formula  symmetry  theory  permittivity at 633 nm (ε1)  permittivity at 633 nm (ε2)
vacancy-ordered double perovskite Rb2PdI6  -  r2SCAN+rVV10  -0.66  2.9
LiRhGa2  Fm-3m  r2SCAN meta-GGA  -3.3  5.5